First-principles data

crystal	space group	functional	average Bader volume of N [Å3]	average Bader volume of H [Å3]	average Bader volume of Zn [Å3]	average Bader volume of C [Å3]	average Bader volume of O [Å3]	average Bader volume of Br [Å3]
C₁₇H₁₆Br₂N₂O₂Zn	P1̄, no. 2	r2SCAN+rVV10	12.0	6.5	10.9	9.2	15.0	36.8